Computed values

Q: What does hybrid DFT (HSE06) give for cubic Bi4SiSe8 (#216)?
A: The computed band-gap energy is 1.44 eV.

Q: What does HSE06+BSE give for ferroelectric orthorhombic zirconia ((010) plane strained biaxially by +3%, remaining dimensions unchanged)?
A: The binding energy E_bind of the lowest momentum-direct exciton is 0.549 eV and the real part of the complex refractive index at 589 nm with excitonic effects is 2.326.
As measured, unstrained ZrO2 (phase not stated) has a refractive index of 2.2 (at 633 nm).

Task: estimate the DFT (r2SCAN) result for hexagonal TaCo3 (#194).
Answer: C33 523.1 GPa, C44 127.5 GPa, Hill-averaged Poisson ratio 0.281, vL (polycrystal) 6.016 km s⁻¹, speed of sound (shear waves, polycrystal) 3.319 km s⁻¹ and Debye temperature derived from elastic moduli 485.8 K

Task: estimate the SevenNet-0 (machine-learned potential) result for tetragonal CaCu2As2 (#129) (remark: without LO-TO splitting).
Answer: highest-frequency Γ mode without LO–TO splitting 232 cm^-1

Task: estimate the DFT (PBEsol) result for Ba2PbSi2O7 (I4/mmm) (at 10 GPa).
Answer: hole eff. mass (directional harmonic avg.) 1.093 m0

Task: estimate the MS-B86bl result for Sr2PtIn3Ga4 (P-4m2).
Answer: formation enthalpy -0.44 eV per atom

Task: estimate the DFT-LDA result for orthorhombic Ge3SeTe2 (#59) (biaxially strained by +1% in the (100) plane).
Answer: computed band-gap energy 0.35 eV

Task: estimate the DFT (PBEsol) result for tetragonal Ta5Fe4Cu (#123).
Answer: formation enthalpy -0.10 eV per atom

Task: estimate the hybrid DFT (HSE06) result for monoclinic Cu4Ni2SiGeO10 (#8) (uniaxially strained by +0.75% along [001]).
Answer: computed band-gap energy 2.95 eV

Q: What does PET-OMat-S (machine-learned potential) give for rhombohedral PbGe3Te4 (#160) (at 2 GPa)?
A: The cell volume per atom is 29.4 Å^3/atom.

Task: estimate the GW (G₀W₀@HSE06) result for tetragonal Na2BaNb2O7 (#139).
Answer: computed band-gap energy 3.40 eV

Task: estimate the TM result for VFe2Sn3 (Cmmm).
Answer: net magnetic moment μ 0.83 μ_B/atom

Task: estimate the rVV10 result for tetragonal Nb5Se2 (#139).
Answer: formation enthalpy -0.41 eV per atom

Q: What does BLYP give for monoclinic ScO2 (scandium dioxide) (#12) (biaxially strained by -2.4% in the (001) plane)?
A: The effective mass of electrons is 1.45 m0.

Task: estimate the DFT (PBEsol) result for MoPd7 (I4/mmm) (-2.25% biaxial strain in the (100) plane).
Answer: DOS near EF (about ±0.2 eV) 0.909 states/eV per atom, total energy per atom referenced to zero strain 13.37 meV/atom and mean biaxial stress (tension positive) -6.765 GPa

Task: estimate the PET-OMat-S (machine-learned potential) result for NdNi4Cu (Cmmm) (+1.5% biaxial strain in the (001) plane).
Answer: cell volume per atom 14.5 Å^3/atom

Task: estimate the DD-RSH-CAM result for triclinic PtSCl2 (#2) (biaxially strained by +2.4% in the (100) plane).
Answer: computed minimum direct band gap 3.580 eV

Q: What does hybrid DFT (HSE06) give for hexagonal NaGaO2 (sodium gallate) (#194) (constrained to the CuGaO2 lattice)?
A: The computed band-gap energy is 3.33 eV.

Q: What does PET-MAD-S 1.6 (machine-learned potential) give for monoclinic Cu3Ni3Sn2 (#6) (biaxially strained by +2.4% in the (010) plane)?
A: The cell volume per atom is 13.5 Å^3/atom.

Q: What does hybrid DFT (HSE06) give for orthorhombic Ru2RhAgAl6 (#38)?
A: The DOS near EF (about ±0.2 eV) is 0.240 states/eV per atom.

Task: estimate the DFT (PBEsol) result for orthorhombic NiSi (nickel monosilicide) (#59).
Answer: DOS near EF (about ±0.2 eV) 0.277 states/eV per atom and mean Fermi speed 5.918 10⁵ m/s

Q: What does DFT (r2SCAN) give for tetragonal Sc4Fe (#87) (uniaxially strained by -1.5% along [001])?
A: The DOS near EF (about ±0.2 eV) is 0.803 states/eV per atom, the total energy per atom referenced to zero strain is 1.782 meV/atom and the applied uniaxial stress (σ > 0 for tension) is -2.020 GPa.

Q: What does mBJ give for zinc-blende cadmium sulfide (uniaxially strained by +3% along [110], zero transverse strain)?
A: The hole eff. mass (directional harmonic avg.) is 0.575 m0.
Experiment gives unstrained CdS (P63mc) a hole mass of 0.8 m_e (300 K).

Task: estimate the DFT (PBEsol) result for monoclinic C4H7BrINTe2 (#9) (at 6 GPa).
Answer: hole eff. mass (directional harmonic avg.) 1.618 m0